Calculated properties

r2SCAN ΔSCF run on amorphous Ga-Zn oxide (Ga:Zn = 1:2), O atom (neighbours Zn at 1.94 Å (which has 5 O), Ga at 1.96 Å (3 O), Zn at 2.02 Å (4 O), Zn at 2.13 Å (4 O); 2.02 Å from the defect) at an O vacancy holding one H (charge -1; as H on metal; the missing O was bonded to 1 Ga and 2 Zn; nearest metals Zn at 1.3 Å, Zn at 2.0 Å, Ga at 2.7 Å, Ga at 3.2 Å and Ga at 3.4 Å) (remark: not checked against measurements; a learned potential made the glass; metals trap two of the electrons, and in HSE06 such forms are almost never as stable as charge +1; without the cell's charged background, about 0.2 eV higher per unit of positive charge) finished: core-level O 1s binding-energy shift (relative to its element's mean in the defect-free film) = -0.57 eV
RPBE ΔSCF on r2SCAN+rVV10 geometries run on bare W(110) surface, C atom (bonded to 2 H and 2 C; one of 2 alike) of intact adsorbed (benzene)(1,3-cyclohexadiene)ruthenium, θ = 0.88 nm⁻² (remark: its lab check passed, but had no case like this; partly dissociated, with a bond stretched by over 18%) finished: core-level C 1s binding energy (from the Fermi level, calibrated to one measured line) = 285.05 eV
RPBE//rev-vdW-DF2 run on reaction SiH3CH3* → CH3* + SiH3* on Si-terminated PtSi(011) (axes b < a < c) precovered with 6.3 Cl per nm², surface cell area 1.58 nm² (remark: the surface itself rearranges; only an estimate, as no saddle converged) finished: reverse activation barrier from the separately adsorbed products = 1.73 eV
DD-r2SCAN run on alpha-quartz SiO2 (space group P3_221), complex formed by Mg substituting for Si and F substituting for O (MgSi–FO), net magnetization 1 μB (q = 0), 0 μB (q = -1) (remark: such values missed their lab check) finished: relaxation energy (charge 0, from the geometry of charge -1) = 1.55 eV, Huang Rhys factor (charge 0, from the geometry of charge -1) = 35, effective phonon energy (charge 0, along the 0/-1 configuration coordinate) = 38 meV, relaxation energy (charge -1, from the geometry of charge 0) = 1.69 eV, Huang Rhys factor (charge -1, from the geometry of charge 0) = 32, effective phonon energy (charge -1, along the 0/-1 configuration coordinate) = 47 meV
BEEF-vdW on rev-vdW-DF2 geometries run on clean ZrN(100) surface, ordered monolayer of the phosphonic acid C8H19O3P (R-PO(OH)2 → RPO3H* + ½ H2, R = octyl), grafting density 4.77 molecules/nm², 1 per simulation cell (remark: this kind of calculation missed its lab check; such changes were mostly too negative) finished: change in work function on coating = 0.27 eV
harmonic transition-state theory on optB88-vdW//rev-vdW-DF2 run on the reaction Ni(CH2CHCH2)(Cp)* → Ni(CH2CHCH2)* + (Cp)* on Ni/Si-terminated NiSi(111) precovered with 4.3 I per nm², 1.16 nm² cell (remark: the same calculation in rev-vdW-DF2 missed its lab check on clean surfaces' barriers; the layer rearranges into a higher form than its reference, and a lower one may exist; any barrier to entering the layer is left out; DFT didn't follow the whole path; may be too fast, as any rise to the separated fragments isn't counted) finished: log10 of the reaction probability per collision from the gas (300 °C, if the layer doesn't block it) = -2.4
DFT (r2SCAN) run on NbN (space group Fm-3m), (110)[1-10] shear superimposed on a constant hydrostatic tensile stress of 2 GPa, other stress components relaxed, stress and strain relative to the hydrostatic state (remark: in r2SCAN the structure is unstable, or nearly so, even before it's strained) finished: distance between the Nb-N neighbours that the load stretches most (at 0% shear strain) = 2.210 Å, distance between the Nb-N neighbours that the load stretches most (at 1.4% shear strain) = 2.226 Å, distance between the Nb-N neighbours that the load stretches most (at 3.5% shear strain) = 2.252 Å, distance between the Nb-N neighbours that the load stretches most (at 7% shear strain) = 2.299 Å, distance between the Nb-N neighbours that the load stretches most (at 10.5% shear strain) = 2.353 Å, distance between the Nb-N neighbours that the load stretches most (at 14% shear strain) = 2.413 Å
PBE0-D3(BJ)/SMD//B3LYP-D4 run on HF-induced splitting of the Si–N bond in a water-solvated silicon nitride cluster (SiF3-NHSiH3), 4 extra explicit H2O, [etchant] = 1 M, associative alternative to the lowest pathway found (remark: this method missed its lab check; ωB97M-V's Si-N barriers are far below those from measured etch rates) finished: Gibbs energy barrier at 25 °C (largest rise from the reactants or any minimum reached first) = 42.5 kJ/mol